| Formula | System | Functional | Remark | Result |
|---|---|---|---|---|
| the aqueous cleavage of the Ge-O bond of GeH2(SiH3)-OH (a cluster model of SiGe) by H3PO4 | 3 further explicit waters, etchant at 1 mol/L, associative path | ωB97M-V/SMD//B3LYP-D4 | this method missed its lab check; no saddle was found, so a constrained structure stands in for it | G_rel(TS2) at 25 °C (Ge–O bond rupture, isolated reactants = 0) 13.8 kJ/mol |
| Si–N bond-breaking reaction between HF2⁻ and a cluster mimicking silicon nitride (Si(NH2)2F-NHSiH3) under aqueous conditions | 6 additional explicit H₂O, etchant at 1 mol L⁻¹, associative reaction path | PBE0-D3(BJ)/SMD//B3LYP-D4 | this method missed its lab check; in ωB97M-V/SMD it lies below a neighboring minimum, so is no barrier from that side | relative Gibbs energy of TS2 (2 H transfers, 25 °C, separated reactants = 0) 3.8 kJ/mol |
| aqueous cleavage of the B-O bond of B(OH)2-OSi(OH)3 (a cluster model of borosilicate glass) by water (helped by acetic acid) | 3 additional explicit H₂O, etchant at 1 mol L⁻¹, associative reaction path | r2SCAN-D4/SMD//B3LYP-D4 | this method missed its lab check; in ωB97M-V/SMD it lies below a neighboring minimum, so is no barrier from that side | relative Gibbs energy of TS2 (2 H transfers, 25 °C, separated reactants = 0) 24.2 kJ/mol |
| cleavage of the Si-N bond in Si(NH2)3-NHSi(OH)3 (a Si3N4 model cluster) by aqueous F⁻ | 3 additional explicit H₂O, etchant at 1 mol L⁻¹, associative reaction path | LC-ωPBE-D3(BJ)/SMD//B3LYP-D4 | this method missed its lab check; in ωB97M-V/SMD it lies below a neighboring minimum, so is no barrier from that side | ΔG of TS2 vs. separated reactants (H transfer, 25 °C) 43.4 kJ/mol; Gibbs free energy change at 25 °C from the separated reactants to transition state 4 (H-transfer step) 33.8 kJ/mol |
| the aqueous cleavage of the B-F bond of [B(OH)F2-F]⁻ by water | 3 further explicit waters, in pure water, dissociative path | ωB97M-V/SMD//B3LYP-D4 | this method missed its lab check; no saddle was found, so a constrained structure stands in for it; in ωB97M-V/SMD it lies below a neighboring minimum, so is no barrier from that side | ΔG(TS2, B–O formation + H transfer) vs. separated reactants at 25 °C 82.4 kJ/mol |
| the aqueous cleavage of the Si-N bond of Si(OSiH3)2(NH2)-NHSiH3 (a cluster model of silicon oxynitride) by acid hydrolysis with H3O⁺ | 3 further explicit waters, etchant at 1 mol/L, associative path | LC-ωPBE-D3(BJ)/SMD//B3LYP-D4 | this method missed its lab check; in ωB97M-V/SMD it lies below a neighboring minimum, so is no barrier from that side | ΔG of TS2 vs. separated reactants (H transfer, 25 °C) 8.0 kJ/mol |
| aq. H2O2 oxidation of GaCl2(H2O)-PH2 (Ga-P bond, GaP cluster model) | reactants plus 3 explicit H2O, etchant conc. 1 M, multistep oxidative route | r2SCAN-D4/SMD//B3LYP-D4 | this method missed its lab check; in ωB97M-V/SMD it lies below a neighboring minimum, so is no barrier from that side; includes the metal's uptake of water; the metal may hold too few waters | ΔG of TS2 vs. separated reactants (H transfer, 25 °C) -334.5 kJ/mol |
| the aqueous cleavage of the Si-N bond of SiF3-NHSiH3 (a cluster model of silicon nitride) by F⁻ with NH4⁺ | 3 further explicit waters, etchant at 1 mol/L, its parts already together, associative path | LC-ωPBE-D3(BJ)/SMD//B3LYP-D4 | this method missed its lab check; in ωB97M-V/SMD it lies below a neighboring minimum, so is no barrier from that side | Gibbs energy at 25 °C of the second transition state, where the silicon–oxygen bond forms, referenced to infinitely separated reactants 10.9 kJ/mol; free energy of TS4 (2 hydrogen transfers) relative to the isolated reactants at 25 °C -31.5 kJ/mol |
| HF2⁻-induced splitting of the Si–Si linkage in Si(SiH3)F2-SiH3 (a molecular model of silicon) in water with NH4⁺ present | 3 additional explicit water molecules, 1 M preassociated etchant, associative pathway | r2SCAN-D4/SMD//B3LYP-D4 | this method missed its lab check; no saddle was found, so a constrained structure stands in for it | free energy of the second transition state (Si–Si bond breaking) with respect to the isolated reactants at 25 °C 63.3 kJ/mol; ΔG(TS3) vs. separated reactants (Si–F formation, H transfer, 25 °C) 58.7 kJ/mol |
| reaction of HF with Ge(OH)3–OSiH3 (model compound for oxidized SiGe) that cleaves the Ge–O linkage in aqueous solution | 3 additional explicit H₂O, etchant at 1 mol L⁻¹, associative reaction path | LC-ωPBE-D3(BJ)/SMD//B3LYP-D4 | this method missed its lab check; in ωB97M-V/SMD it lies below a neighboring minimum, so is no barrier from that side | ΔG of TS2 vs. separated reactants (H transfer, 25 °C) 21.8 kJ/mol |
| aqueous Si-Ge scission with HF as the etching species (SiH2(OH)-Ge(GeH3)3 cluster for SiGe) | 3 additional explicit H₂O, etchant at 1 mol L⁻¹, associative reaction path | r2SCAN-D4/SMD//B3LYP-D4 | this method missed its lab check; in ωB97M-V/SMD it lies below a neighboring minimum, so is no barrier from that side | G_rel(TS2) at 25 °C (Si–Ge bond rupture, isolated reactants = 0) 48.2 kJ/mol |
| aqueous reaction of water with the SiGe model cluster SiH(GeH3)(SiH3)-GeH3 that breaks the Si–Ge bond | neat H₂O, associative path, 3 added explicit H₂O | ωB97M-V/SMD//B3LYP-D4 | this method missed its lab check; no saddle was found, so a constrained structure stands in for it | G_rel(TS2) at 25 °C (Si–Ge bond rupture, isolated reactants = 0) 121.3 kJ/mol |